Simulation summary

Q: What does DFT-r2SCAN give for ZrGa2 on 3C-SiC(001)?
A: The interface energy is 2.05 J/m².

Q: What does r2SCAN+rVV10 give for hexagonal WC(101̄0) on hcp Tl(101̄0)?
A: The work of separation is 1.61 J/m², the shortest distance across is 2.37 Å and the contact potential is 1.83 eV.

Q: What does r2SCAN+rVV10 give for tetragonal ZrO₂(001) (distorted by relaxation) on cubic HfN(100) (remark: an idealized interface; this method failed its lab check)?
A: The inverse interface capacitance with relaxed ions is -0.4 m²/F and the added equivalent oxide thickness with relaxed ions is -0.1 Å.

Task: estimate the r2SCAN+rVV10 with HSE06 band edges result for Ru(0001) on SnO2(101) (rutile structure).
Answer: electron barrier 0.23 eV

Task: estimate the DFT-r2SCAN result for a MoRh₃ contact to SiGe(001).
Answer: interface energy -0.38 J/m²

Task: estimate the r2SCAN+rVV10 with HSE06 band edges result for Fd-3m La2Zr2O7(110) on F-43m BeSe(110).
Answer: valence offset (film less substrate) -1.89 eV and conduction offset (film less substrate) 0.32 eV

Task: estimate the r2SCAN+rVV10 result for TiO₂(101) (P4₂/mnm) on monoclinic ZnSiO₃(100).
Answer: work of separation 1.38 J/m², shortest distance across 1.92 Å and interface dipole 1.48 eV

Q: What does r2SCAN with HSE06 band edges give for crystalline Hf₃TiN₄ on top of Al₂O₃, with 2 interfacial O atoms per nm² (remark: a learned potential made the glass; doubtful)?
A: The hole barrier is 4.40 eV.

Q: What does r2SCAN with HSE06 band edges give for a TiZn₂ contact to InGaAs₂(001) (remark: this method failed its lab check)?
A: The electron barrier is -0.21 eV and the hole barrier is 0.73 eV.

Q: What does HSE06 with spin–orbit coupling give for In0.3125Ga0.6875As0.8125P0.1875/InP on InP(001)?
A: The electron barrier from the first layer into the second is 0.188 eV, the hole barrier from the first layer into the second is 0.480 eV, the computed first layer's gap is 0.717 eV and the computed second layer's gap is 1.384 eV.

Task: estimate the r2SCAN+rVV10 result for cubic CaF₂(110) on bcc Nb(110) (remark: this method missed its lab check).
Answer: static permittivity of the film's bulk crystal along the normal 7.05 and electronic permittivity of the film's bulk crystal along the normal 2.20

Task: estimate the r2SCAN with hybrid band edges result for Si₀.₁Sn₀.₉O₂/4H-SiC (remark: a learned potential made the glass).
Answer: hole barrier 2.313 eV